Simulation summary

Formula, Space group, System, Functional, Remark, Result, lab value
orthorhombic Hf2CSi, Pmn21, "Al dopant on a Si site (Al_Si), 1/8 substitution", DFT-PBEsol, -, ΔE_sub 0.7 eV, -
quaternary Heusler CoFeMnSi, -, -, DFT-PBE, -, average volume per atom 11 Å^3/atom, -
NbSSe, P-3m1, "sheet, 2 layers", PBE+D3(BJ), -, energy of cleavage 0.5 J m⁻², -
tetragonal vanadium diantimonide (VSb2), I4/mcm, "(101) surface plane, d_slab = 10.5 Å", PET-OMat-S (machine-learned potential), -, surface energy σ 0.7 J m⁻², -
trigonal GeSi2 (11-20) surface, P3m1, H-terminated 7.8 Å slab, DFT-PBE, -, ionization energy 4.6 eV, -
β-cristobalite SiO2, I-42d, "neutral Si vacancy, 24-atom cell, O-rich", DFT-r2SCAN, -, formation energy E_f 7.3 eV, -
rhombohedral AgMg (10-10) surface, R-3m, d_slab = 3.5 Å, DFT-PBEsol, -, electron work function 3.8 eV, -
Ge5C, I-4m2, "In substituting for C, 1 in 5", GFN1-xTB (tight binding), -, DOS within ~0.4 eV of EF 0.145 states/eV per atom, -
tin dioxide (SnO2), -, "(110) slab, thickness t ≈ 7 Å", DFT-PBE, -, electron affinity 5.3 eV, -
Nb3CN2, P-6m2, "(11-20) surface, 4.5 Å film", MACE-MPA-0 (machine-learned potential), -, surface energy σ 2.3 J m⁻², -
beta-silver iodide, -, -, HSE06@PBE, -, calculated largest eigenvalue gap in the neighborhood of the Fermi level 2.500 eV; calculated energy separation between the highest filled and lowest empty states 2.500 eV, "band gap 2.8 eV (wurtzite, 300 K)"
rhombohedral SnCdGe2Te2, R3m, "two-dimensional structure, 2 layers thick", PBE+D3(BJ), doubtful, electron work function 5.5 eV, -
monoclinic Al2In4Se3S3, Cm, -, PET-OMat-S+D3(BJ) (machine-learned potential), -, formation energy -0.6 eV per atom, -
tetragonal Pt2NCl, P-4m2, "Te dopant on a Cl site (Te_Cl), 1/8 substitution", DFT-PBE, -, calculated energy separation between the highest filled and lowest empty states 0.000 eV, -
Ge, P43212, "(001) surface, 5.3 Å film, hydrogen-capped", DFT (LDA), -, electron affinity 3.1 eV, -
wurtzite zinc selenide, -, -, GLLB-SC, -, calculated energy gap 2.4 eV, "band gap 2.8 eV (wurtzite, 300 K, direct)"
Cr3VO4Br4, -, two-dimensional structure, PBE+rVV10L+U, doubtful: it includes the strain energy of another functional's geometry, ΔE_mix vs. isostructural 2D VOBr and 2D CrOBr -31.99 meV atom⁻¹, -
rhombohedral TiNaO2, R3m, "Co dopant on a Ti site (Co_Ti), 1/7 substitution", DFT-PBEsol, -, DOS within ~0.4 eV of EF 0.384 states/eV per atom; DOS spin polarization near EF 20.55 %; net spin magnetization integrated over the cell 5.771 Bohr magnetons; maximum site-projected spin moment 2.012 Bohr magnetons, -
ZnSnN2, Pca21, "(100) surface, 5.9 Å film", DFT-r2SCAN, doubtful: it includes the strain energy of another functional's geometry, surface energy σ 1.2 J m⁻², -
NbMo2, Fmmm, "(010) surface, 11.3 Å film", DFT-PBE, -, DOS within ~0.2 eV of EF 0.729 states/eV per atom, -
monoclinic Rh2NiTe4, Cm, -, LAK, -, DOS within ~0.4 eV of EF 0.529 states/eV per atom, -
rutile (titanium dioxide), -, -, DFT (LDA), -, a-axis lattice constant 4.555 Å; lattice parameter c 2.923 Å; density ρ 4.374 g/cc; ⟨dNN⟩ 1.932 Å; minimum interatomic distance 1.932 Å, "a = 4.584, c = 2.953 Å (rutile), density 4.26 g/cm³ (rutile, white pigment)"
trigonal B3PSb2, P3m1, "neutral vacancy on the Sb sublattice (V_Sb) (site 1 of 2), +1% equibiaxial strain in (0001) ∥ cubic {111}, supercell size: 54 atoms", DFT-PBE, -, net spin magnetization integrated over the cell 1 Bohr magnetons; maximum site-projected spin moment 0.591 Bohr magnetons, -
rhombohedral Al2Ga2C3 (11-20) surface, R-3m, d_slab = 8.4 Å, DFT-PBE, -, calculated lowest direct bandgap 1.167 eV, -